First-principles data

One impact of a neutral 25 eV Kr atom on Br-Si(100)(2×1) with one Si-Br bond on each dimer atom (incidence normal to the surface, impact site 0.1 Å from the uppermost Si atom, passing 0.77 Å from Br sitting 2.1 Å above the top and 0.10 Å from Si sitting at the top, target at 0 K, depths relative to the host's topmost atom, positive down) was studied in r2SCAN molecular dynamics (remark: one trajectory, not a mean), where its kinetic energy of the slab (at 59.9 fs) equals 17.57 eV, its kinetic energy of the slab (at 90.3 fs) equals 17.39 eV, its kinetic energy of the slab (at 215 fs) equals 6.64 eV, its kinetic energy of the slab (at 340.5 fs) equals 8.13 eV, its kinetic energy of the slab (at 424.5 fs) equals 6.77 eV and its kinetic energy of the slab (at 550.5 fs) equals 5.99 eV. Within r2SCAN molecular dynamics, one impact of a neutral 75 eV Ar atom on reconstructed bare β-Si$_{3}$N$_{4}$(0001) (normal incidence, aimed 0.1 Å from the highest Si atom, along a line passing 0.10 Å from Si 0.6 Å below the top and 1.66 Å from N at the top, slab at 0 K, depths measured down from the host's highest atom, negative above it) (remark: one trajectory, not a mean) is found to have a kinetic energy of the slab (at 34.6 fs) of 40.99 eV, a kinetic energy of the slab (at 61 fs) of 16.27 eV, a kinetic energy of the slab (at 84.7 fs) of 12.18 eV, a kinetic energy of the slab (at 108.2 fs) of 14.99 eV, a kinetic energy of the slab (at 130.5 fs) of 14.39 eV and a kinetic energy of the slab (at 171.8 fs) of 14.73 eV. Within r2SCAN molecular dynamics, one impact of a neutral 25 eV Ar atom on amorphous SiO2 with 4.1 Si-CH3 per nm² (incident along the normal, on a line that passes 0.98 Å from H 1.2 Å above the top and 1.54 Å from H 1.4 Å above the top, slab at 0 K, depths below the host's highest atom, negative above it) (remark: the total energy wasn't well conserved; one trajectory, not a mean; a learned potential made the glass) is found to have a kinetic energy of the slab (at 1.2 fs) of 0.00 eV, a kinetic energy of the slab (at 7.1 fs) of 0.00 eV, a kinetic energy of the slab (at 13.1 fs) of 0.13 eV, a kinetic energy of the slab (at 19.4 fs) of 1.17 eV, a kinetic energy of the slab (at 26.3 fs) of 2.70 eV and a kinetic energy of the slab (at 34.9 fs) of 7.02 eV. One impact of a neutral 35 eV Ar atom on bare Cu(111) (incident along the normal, aimed at a point 0.1 Å from the middle of the widest gap between the top atoms, on a line that passes 1.36 Å from Cu at the top and 1.47 Å from Cu at the top, slab at 0 K, depths below the host's highest atom, negative above it) was studied in r2SCAN molecular dynamics (remark: one trajectory, not a mean), where its kinetic energy of the slab (at 27.8 fs) equals 4.05 eV, its kinetic energy of the slab (at 41.2 fs) equals 18.92 eV, its kinetic energy of the slab (at 113.6 fs) equals 9.37 eV, its kinetic energy of the slab (at 158.6 fs) equals 8.18 eV, its kinetic energy of the slab (at 197.5 fs) equals 8.67 eV and its kinetic energy of the slab (at 235.5 fs) equals 6.93 eV.